First-principles data

## Hg₄SSe₂Te (P3m1)
r2SCAN results
isotropic shear modulus μ (Hill approximation): 13.21 GPa
Hill-averaged Young's modulus: 36.32 GPa
C11: 65.72 GPa
C12: 41.92 GPa
C13: 34.39 GPa
C33: 80.49 GPa

## ZrSiS (P4/nmm)
MACE-MPA-0+D3(BJ) (machine-learned potential) results
isotropic shear modulus μ (Hill approximation): 112.8 GPa
Hill-averaged Young's modulus: 274.3 GPa
C11: 299.8 GPa
C12: 124.4 GPa
C13: 83.47 GPa
C33: 274.8 GPa

## hexagonal sodium antimonide (P6₃/mmc), on the lattice of Na3Bi
PBE results
isotropic shear modulus μ (Hill approximation): 9.88 GPa
Hill-averaged Young's modulus: 24.41 GPa
C11: 31.71 GPa
C12: 12.14 GPa
C13: 2.87 GPa

## GaAl₂N₃ (P3m1)
PBEsol results
isotropic shear modulus μ (Hill approximation): 114.4 GPa
Hill-averaged Young's modulus: 287.6 GPa
C11: 389.5 GPa
C12: 120.0 GPa
C13: 84.10 GPa

## GaAlAs₂ (P3m1)
PET-MAD-S 1.6 (machine-learned potential) results
isotropic shear modulus μ (Hill approximation): 40.07 GPa
Hill-averaged Young's modulus: 100.3 GPa
C11: 126.7 GPa
C12: 44.73 GPa
C13: 29.13 GPa
C33: 146.7 GPa

## Ag₃Zn (Pm3̄m)
PET-OMAD-S (machine-learned potential) results
isotropic shear modulus μ (Hill approximation): 37.27 GPa
Hill-averaged Young's modulus: 100.5 GPa
C11: 142.2 GPa
C12: 94.74 GPa
C44: 50.42 GPa
polycrystalline Poisson's ratio ν (Hill average): 0.348

## GaAlPSb (I2₁2₁2₁)
SevenNet-0+D3(BJ) (machine-learned potential) results
isotropic shear modulus μ (Hill approximation): 21.70 GPa
Hill-averaged Young's modulus: 58.79 GPa

## CdCoF₄ (Cmmm)
PET-OMat-S (machine-learned potential) results
isotropic shear modulus μ (Hill approximation): 27.04 GPa
Hill-averaged Young's modulus: 73.48 GPa
polycrystalline Poisson's ratio ν (Hill average): 0.358
longitudinal wave velocity of the polycrystalline aggregate: 5.011 km s⁻¹
transverse sound velocity v_t of the polycrystalline aggregate: 2.354 km s⁻¹
Debye temperature from elastic constants: 327.1 K

## Si (C2/m)
SCC-DFTB (tight binding) results
isotropic shear modulus μ (Hill approximation): 56.03 GPa
Hill-averaged Young's modulus: 139.2 GPa
polycrystalline Poisson's ratio ν (Hill average): 0.242
hardness (Vickers, empirical estimate): 8.460 GPa
longitudinal wave velocity of the polycrystalline aggregate: 8.655 km s⁻¹
measured: Si (Fd-3m): shear modulus = 65.97 GPa (298 K), microindentation hardness = 1150 kgf/mm², longitudinal speed of sound = 8.95 km/s (298 K, isotropic average from elastic moduli); Si (diamond cubic, Fd-3m): Poisson's ratio = 0.28 (300 K, (100) orientation); Si (phase not stated): Young's modulus = 160 GPa (membrane material)

## titanium orthosilicate (Cmmm)
SevenNet-l3i5 (machine-learned potential) results
isotropic shear modulus μ (Hill approximation): 134.2 GPa
Hill-averaged Young's modulus: 335.2 GPa

## YIn₂AlN₄ (P2/m)
r2SCAN+rVV10 results
isotropic shear modulus μ (Hill approximation): 106.8 GPa
Hill-averaged Young's modulus: 266.6 GPa
polycrystalline Poisson's ratio ν (Hill average): 0.248
longitudinal wave velocity of the polycrystalline aggregate: 6.811 km s⁻¹
transverse sound velocity v_t of the polycrystalline aggregate: 3.941 km s⁻¹

## Y₃Sc₄N₇ (Cm)
PET-OMAD-S (machine-learned potential) results
isotropic shear modulus μ (Hill approximation): 135.7 GPa
Hill-averaged Young's modulus: 324.4 GPa
energy relative to the C2/m ordering with 48% unlike pairs: 2.852 meV atom⁻¹
polycrystalline Poisson's ratio ν (Hill average): 0.195
longitudinal wave velocity of the polycrystalline aggregate: 8.332 km s⁻¹
transverse sound velocity v_t of the polycrystalline aggregate: 5.128 km s⁻¹

## SrIn₂SbP (P6₃mc), on the lattice of CaIn2SbP
PBE results
isotropic shear modulus μ (Hill approximation): 25.71 GPa
Hill-averaged Young's modulus: 66.19 GPa
C11: 87.13 GPa
C12: 31.93 GPa
C13: 35.28 GPa
C33: 87.06 GPa

## TaRu₂Co₃ (P3m1)
MACE-MPA-0 (machine-learned potential) results
isotropic shear modulus μ (Hill approximation): 71.31 GPa
Hill-averaged Young's modulus: 192.5 GPa
C11: 337.4 GPa
C12: 182.5 GPa
C13: 132.8 GPa
C33: 353.1 GPa

## In₄Al₃P₇ (R3m)
PET-MAD-S 1.6 (machine-learned potential) results
isotropic shear modulus μ (Hill approximation): 36.34 GPa
Hill-averaged Young's modulus: 93.09 GPa
C11: 125.7 GPa
C12: 47.63 GPa
C13: 37.26 GPa
C33: 141.1 GPa

## PbGeSi₁₄ (P4̄2m)
GFN1-xTB (tight binding) results
isotropic shear modulus μ (Hill approximation): 38.73 GPa
Hill-averaged Young's modulus: 99.46 GPa
C11: 114.7 GPa
C12: 57.31 GPa
C13: 57.58 GPa
C33: 115.9 GPa